Simulation summary

We ran HSE06 on CaC₂N₂S₂ [C2/c, monoclinic] (remark: doubtful) and found that its electron effective mass m* is 1.25 m_0. When strontium tantalum oxide (Sr₂Ta₂O₇) [Cmc2₁, orthorhombic] (uniaxially strained by +0.75% along [010]) is calculated with PBEsol, the electron effective mass m* is 0.67 m_0. We ran LDA on InGaTeS [R3m, rhombohedral] (Cm-ordered, unlike-pair fraction 100%) and found that its electron effective mass m* is 0.15 m_0. When lithium magnesium aluminum selenide (LiMg₂AlSe₄) [I4̄, tetragonal] is calculated with HSE12+SOC, the electron effective mass m* is 0.22 m_0. When RbBrF₂ [R3̄m, rhombohedral] is calculated with PBEsol, the electron effective mass m* is 1.09 m_0. When C₁₈H₁₂N₄ [P1̄, triclinic] (under 1 GPa pressure) is calculated with r2SCAN+D3(BJ), the electron effective mass m* is 1.00 m_0. When In4AlP2Sb3 [Imm2] is calculated with r2SCAN, the electron effective mass m* is 0.04 m_0. We ran HSE06 on potassium rhodium selenide (KRhSe₂) [R3̄m, rhombohedral] (+2% axial strain along [0001] at fixed cross-section) and found that its electron effective mass m* is 0.31 m_0. When sodium mercury gallium oxide (NaHg₂GaO₄) [I4̄2m, tetragonal] is calculated with HSE06, the electron effective mass m* is 0.20 m_0. We ran r2SCAN on magnesium cadmium zinc sulfide (MgCdZn₂S₄) [R3m, rhombohedral] ((0001) in-plane biaxial strain of -0.75%) and found that its electron effective mass m* is 0.21 m_0. We ran TASK on CaCdPH [P6₃mc, hexagonal] and found that its electron effective mass m* is 0.45 m_0. When potassium sodium bromide (K₃Na₂Br₅) [I4/mmm, tetragonal] is calculated with rSCAN, the electron effective mass m* is 0.37 m_0. We ran PBEsol on cesium scandium iodide (Cs₂ScI₅) [P4/mmm, tetragonal] (uniaxially strained by -0.75% along [001]) (remark: doubtful) and found that its electron effective mass m* is 2.21 m_0. We ran vdW-DF-cx on tin yttrium sulfide (SnY₄S₇) [P3̄m1, trigonal] and found that its electron effective mass m* is 0.43 m_0. We ran PBEsol on a sheet of magnesium chloride (MgCl₂) and found that its electron effective mass m* is 0.39 m_0. We ran r2SCAN on Li14P2N6O3 [P-3] (+2.4% biaxial strain in the (0001) plane, other dimensions held) and found that its electron effective mass m* is 0.63 m_0.